Task: estimate the r2SCAN on HSE06 geometries result for P substituting for Si adjacent to the O self-interstitial in quartz (SiO2) (P3221, trigonal) (charge 0, spin 1/2, about C2 symmetry, nucleus: O with 1 P at 1.57 Å, part of the defect and with the most spin).
Answer: ¹⁷O C_Q -9.59 MHz and atomic spin population (Voronoi partitioning) 0.759 electrons

Task: estimate the ωB97M-V with measured sublimation enthalpies and rev-vdW-DF2's formation energy of the solid result for the reaction 3 Mo(PF3)6(g) + 2 SiHCl3(g) → Mo3Si(s) + SiCl4(g) + 18 PF3(g) + 2 HCl(g) (remark: this method missed its lab check).
Answer: reaction enthalpy ΔH at T = 298 K 6.95 eV

Q: What does ωB97M-V//ωB97X-D3(BJ) give for the dissociative attachment process e + TaCl2(NH2) → Cl⁻ + TaCl(NH2) in the gas phase (remark: not checked against measurements; a ground state's spin is unsure; spin-contaminated)?
A: The thermochemical reaction threshold ΔE(0 K) is 1.31 eV.

Q: What does r2SCAN on r2SCAN+rVV10 geometries give for a Si atom (bonded to N and 3 C) of intact adsorbed SiMe3(NEt2) on 0.25 ML O(hcp)/Ru(0001)-(2×2) (surface coverage 0.99 nm⁻²)?
A: The Si Bader charge (ground state) is 2.86 e.